First-principles data

Crystal	Space group	System	Theory	Result
BaZn2O3	Cmc21	-	r2SCAN	D<sub>calc</sub> 5.83 g cm⁻³; energy above the lowest-energy combination of other phases 9 meV/atom
α-ThSi2-type LaGe2	I41/amd	(105) surface	r2SCAN	H adsorption energy (r2SCAN) 0.044 eV; adsorption energy of CO calculated with the r²SCAN functional -0.62 eV; difference in adsorption energy (H minus CO) at the r2SCAN level 0.66 eV
InTaSe<sub>2</sub>	P-6m2	face: (0 0 1)	r2SCAN	(001) surface energy (lowest-energy termination) 0.18 J/m2; work function of the most stable (001) termination 5.42 eV
AgZn2AlSe4	I-4	-	r²SCAN+rVV10	magnetic moment 0.00 μB/atom